Calculated properties

We ran HSE06 on Mg3Pb3S4Se2 (space group C2) and found that its calculated largest gap near E_F is 1.826 eV and its calculated occupied-unoccupied gap is 1.826 eV.
When a neutral vacant Ga site (VGa) (site 1 of 2) in ordered Ga2Ge0.5Si0.5O5 (space group P-1) (32-atom supercell) is calculated with HSE06 (remark: doubtful: the cell, or its vacuum, may be too small for this result), the calculated largest gap near E_F is 1.830 eV and the calculated occupied-unoccupied gap is 1.502 eV.
When a N-on-O substitution (NO) (next to 3 Ge) in GeO4Ti (space group Pmmm) (dopant: N, 12.5%) is calculated with r2SCAN, the calculated largest gap near E_F is 1.611 eV and the calculated occupied-unoccupied gap is 1.611 eV.
We ran PBEsol on Hg substituting for Ga (site 2 of 2) in beta-Ga2Se3 (space group Cc) (1 in 20) and found that its calculated largest gap near E_F is 0.999 eV and its calculated occupied-unoccupied gap is 0.000 eV. Measurements on undoped Ga2Se3 (β, Cc) find a band gap of 2.04 eV (77 K, indirect, electroabsorption).
When a Zr-on-vanadium substitution (Zr_V) in InO4V-V (1 in every 4 substituted) is calculated with HSE06, the calculated largest gap near E_F is 1.897 eV, the calculated occupied-unoccupied gap is 1.897 eV, the total spin moment m_s of the cell is 1 Bohr magnetons and the largest atomic spin magnetic moment is 0.481 Bohr magnetons.
We ran GW (G0W0 from r2SCAN) on neutral interstitial O (O_i) in Ga3N2P (space group R3) (24-atom supercell) and found that its calculated largest gap near E_F is 1.531 eV and its calculated occupied-unoccupied gap is 1.531 eV.
When an In-on-vanadium substitution (In_V) in Br6Cs2V (space group Fm-3m) (1 in every 4 substituted) is calculated with HSE06 (remark: doubtful), the calculated largest gap near E_F is 1.249 eV.
We ran r2SCAN on a Pb-on-In substitution (PbIn) in ordered In0.25Ga0.5Al0.25As (space group Pmm2) (1 in every 4 substituted) and found that its calculated largest gap near E_F is 0.364 eV and its calculated occupied-unoccupied gap is 0.000 eV.